Relaxed structures from a DFT study of C on O's site next to S on O's site in HfO2 (P21/c); on the O site with 4 Hf at a mean 2.20 Å and the O site with 3 Hf at a mean 2.08 Å

They can include metastable forms, forms that only their symmetry keeps from distorting, and reference structures, such as a clean host or a free molecule. Many lattices were held, and may come from another functional. Learned potentials proposed many of the starting structures, and made any amorphous part.

A supercell with the defect (1 C, 48 Hf, 94 O and 1 S atoms, charge -1, net moment 1 μB), relaxed in HSE06:
144
Lattice="-4.2489 10.3633 -5.2169 4.2489 10.3633 5.2169 11.0918 -5.1816 -5.2374" pbc="T T T"
Hf 7.744 5.445 -8.959
O 6.146 6.525 -7.896
O 6.654 3.861 -7.742
O 6.638 9.036 -7.7
O 8.427 0.892 -7.045
O 3.368 6.014 -7.021
O 8.448 6.002 -7.009
O 8.466 11.221 -7.009
Hf 5.103 4.963 -6.756
Hf 5.082 10.158 -6.743
Hf 7.285 2.408 -6.323
Hf 2.226 7.504 -6.296
Hf 7.308 7.551 -6.314
O 9.032 3.453 -6.065
O -1.038 8.436 -6.101
O 9.039 8.617 -6.059
O 9.009 -1.707 -6.022
O 3.924 3.449 -6.029
O 3.938 8.614 -6.043
O 10.831 1.308 -5.354
O 10.858 6.444 -5.352
O 10.865 11.613 -5.361
O 5.745 1.266 -5.348
O 0.659 6.393 -5.313
O 5.74 6.431 -5.32
O 0.64 11.591 -5.327
O 5.739 11.621 -5.344
O 10.745 -3.872 -5.224
O 11.219 -1.149 -5.056
O 6.221 3.929 -5.117
O 1.171 9.084 -5.11
O 6.226 9.108 -5.112
O 8.044 1.745 -4.43
O 2.957 6.899 -4.41
O 8.043 6.912 -4.417
O 2.934 12.094 -4.417
O 8.039 12.095 -4.417
Hf 9.771 2.825 -4.161
Hf 9.775 7.98 -4.159
O -2.32 12.315 -4.196
Hf 9.765 13.19 -4.177
Hf 9.722 -2.38 -4.092
Hf 4.642 2.798 -4.147
Hf -0.468 7.985 -4.148
Hf 4.668 7.986 -4.144
Hf -0.503 13.176 -4.118
Hf 4.657 13.163 -4.148
Hf 6.886 0.23 -3.723
Hf 11.976 0.257 -3.671
Hf 1.752 5.408 -3.68
Hf 6.871 5.399 -3.7
Hf 12.026 5.4 -3.69
Hf 1.757 10.589 -3.688
Hf 6.882 10.58 -3.712
Hf 11.969 10.583 -3.723
Hf 6.865 15.751 -3.701
O -1.603 9.551 -3.48
O 8.593 -0.821 -3.419
O 3.47 4.306 -3.414
O 8.592 4.325 -3.438
O 3.485 9.5 -3.439
O 8.605 9.496 -3.437
O 3.491 14.672 -3.428
O 8.592 14.686 -3.427
O 5.317 11.692 -2.754
O 5.301 1.306 -2.719
O 10.413 1.356 -2.73
O 5.309 6.51 -2.722
O 10.427 6.519 -2.739
O 0.179 6.575 -2.718
O 0.184 11.701 -2.723
O 10.401 11.707 -2.747
O 5.304 16.858 -2.724
O 5.889 -1.398 -2.529
O 5.781 3.834 -2.507
O 10.896 3.854 -2.514
O 5.791 9.016 -2.517
O 10.902 9.027 -2.517
O 0.679 9.056 -2.505
O 0.665 14.183 -2.506
O 5.791 14.198 -2.5
O 0.636 4.032 -2.449
O 7.593 0.861 -1.803
O 7.614 6.039 -1.813
O 12.736 6.039 -1.796
O 2.505 6.073 -1.803
O 2.501 11.231 -1.818
O 7.613 11.216 -1.82
O 2.477 16.344 -1.798
Hf 4.216 10.136 -1.556
Hf 4.41 -0.327 -1.522
Hf -0.969 5.036 -1.514
Hf 4.208 4.958 -1.532
Hf 9.339 4.965 -1.547
Hf 9.339 10.146 -1.546
Hf -0.896 10.165 -1.534
Hf -0.885 15.331 -1.532
Hf 4.222 15.307 -1.525
S 2.149 0.515 -1.336
Hf 6.437 2.379 -1.08
Hf 11.573 2.4 -1.087
Hf 6.437 7.544 -1.093
Hf 11.568 7.55 -1.102
Hf 1.313 7.582 -1.09
Hf 1.343 12.738 -1.073
Hf 6.449 12.729 -1.096
Hf 1.353 17.895 -1.108
Hf 1.143 2.637 -0.982
O 13.275 3.445 -0.823
O 3.026 3.455 -0.811
O 8.164 3.455 -0.823
O 8.154 8.635 -0.819
O 3.031 8.652 -0.81
O 3.067 13.803 -0.821
O 4.891 11.6 -0.185
O 4.872 6.422 -0.121
O 9.985 6.429 -0.135
O 5.343 3.916 0.098
O 10.465 3.927 0.102
O 0.237 9.13 0.109
O 5.334 9.07 0.057
O 10.46 9.12 0.086
O 0.243 14.29 0.108
O 5.382 14.263 0.13
O 0.241 19.458 0.11
O 2.033 6.927 0.81
O 7.175 6.902 0.804
O 12.239 6.945 0.832
O 7.225 12.044 0.779
O 2.08 12.094 0.809
O 2.057 17.289 0.824
Hf 3.775 7.965 1.083
Hf 8.907 7.977 1.063
Hf 3.828 13.173 1.123
Hf 6.002 10.533 1.401
Hf 6.004 5.373 1.516
O 2.638 4.395 1.785
O 2.617 9.483 1.812
O 7.811 9.503 1.813
O 2.594 14.695 1.812
O 4.437 6.449 2.483
C 4.594 11.724 2.552
O 4.906 8.869 2.652
Hf 3.466 10.201 3.678
